Simulation summary

Ba₂Li₃Ge (space group R3̄m) was studied in PET-MAD-S 1.6 (machine-learned potential) (remark: doubtful: it relaxed to a cell whose proportions differ from the given one's by over 8%), where its C44 equals 7.76 GPa, its Poisson's ratio (Voigt–Reuss–Hill average) equals 0.273, its longitudinal sound velocity vl (polycrystalline) equals 2.990 km/s, its transverse wave speed cT in a polycrystalline solid equals 1.672 km/s and its Debye temperature from elastic constants equals 180.3 K. ZrTi₅O₆ (space group P6̄2m) was studied in MACE-MPA-0 (machine-learned potential), where its C44 equals 57.92 GPa, its Γ-point frequency of the computational cell's topmost phonon branch equals 479.0 cm-1, its formation energy referenced to the P6̄2m phases of TiO and ZrO equals 0.923 meV per atom, its Poisson's ratio (Voigt–Reuss–Hill average) equals 0.341, its longitudinal sound velocity vl (polycrystalline) equals 6.810 km/s and its transverse wave speed cT in a polycrystalline solid equals 3.344 km/s.